Computed values

SiO2 on Si(001) (model 2), Si atom (bonded to 1 H at 1.71 Å and 4 Si at 2.33 to 2.51 Å; bonded to the added H; 8.1 Å into the Si from the interface) at interstitial H (charge -1; 9.1 Å into the Si from the interface) in a stack by HSE06 hybrid DFT (remark: one small model of the interface) → ground-state Si partial charge from intrinsic atomic orbitals 0.07 e
model 2 of the polar SiO2/4H-SiC interfaces, Si atom (bonded to 3 C at 1.81 Å; 0.0 Å from the defect's centre; 1.1 Å into the 4H-SiC from the interface at the Si face (0001) of 4H-SiC) at a Si dangling bond (backed by three C) (charge +1; 1.1 Å into the 4H-SiC from the interface at the Si face (0001) of 4H-SiC) in a stack by HSE06 hybrid DFT (remark: one small model of the interface) → ground-state Si partial charge from intrinsic atomic orbitals 1.21 e